DFT results

Formula & Space group & experimental value & Theory & Formation energy per atom [eV per atom] \\
\hline
La2ThBe3Si3 & P63/mcm, #193 & - & r²SCAN & -0.6 \\
ordered Na2W0.5Mo1.5O7 & C2/c, #15 & - & r²SCAN+rVV10 & -2.3 \\
SrSnGeSe3S & P21/m, #11 & - & r²SCAN+rVV10 & -0.9 \\
KInO2 & P63/mmc & - & r²SCAN & -1.8 \\
NaB2AsO6 & R-3, #148 & - & r²SCAN & -2.1 \\
Chevrel-phase Mo3Te4 & - & - & r²SCAN+rVV10 & -0.3 \\
VSbO4 & Pnna, #52 & - & r²SCAN & -2.1 \\
Ti3WC4 & P4/mmm, #123 & - & r²SCAN & -0.7 \\
Mg2Ga2Se5 & Imm2, #44 & - & r²SCAN & -1.0 \\
PbLa2Mo4O16 & C2, #5 & - & r²SCAN & -2.5 \\
CsSn2As2 & R-3m, #166 & - & GGA-PBE & -0.3 \\
SrAu2GeS4 & P-421c, #114 & - & r²SCAN+rVV10 & -0.8 \\
CoVO3 & P-1, #2 & - & r²SCAN+U & -2.0 \\
KAgTe & P63/mmc, #194 & - & r²SCAN+rVV10 & -0.7 \\
CdI2-type TiTe2 & - & formation enthalpy -50.9 kcal/mol & r²SCAN+D4 & -0.8 \\
NaBI4 & Cmcm, #63 & - & r²SCAN+rVV10 & -0.5 \\